Simulation summary

compound  space group  system  method  result
CoSiTi  Pnma  uniaxial strain ε = +1% along [100]  DFT (PBEsol)  average volume per atom 12.7 A^3/atom
AgTa2Te4  P3m1  -  DFT-LDA  calculated band gap 0.00 eV